formula & symmetry & case & method & number of unpaired electrons in the +3 charge state & number of unpaired electrons in the +2 charge state & number of unpaired electrons in the 0 charge state & number of unpaired electrons in the -1 charge state & number of unpaired electrons in the -2 charge state \\
\hline
ZrOS & P2$_{1}$3 & substitutional Fe impurity at the Zr site (Fe$_{\mathrm{Zr}}$) & r2SCAN with HSE06 band edges & 3 & 4 & 4 & 5 & 4 \\